PBEsol ΔSCF on r2SCAN+rVV10 geometries gives a Si atom (bonded to 4 O) of intact adsorbed Si(OEt)4 on dried amorphous SiO2, with strained, exposed Si and 1.4 free OH per nm² (coverage 0.69 per nm²) (remark: its lab check passed, but had no case like this; one small patch, and a learned potential made the glass; the surface is metastable, as it has a lower form; at best metastable, as a reacted form is lower) a core-level Si 2p3/2 binding energy (from the vacuum level of the adsorbate-free surface, calibrated to one measured line) of 108.79 eV and a core-level Si 2p3/2 binding-energy shift (relative to the substrate's own line) of 0.22 eV.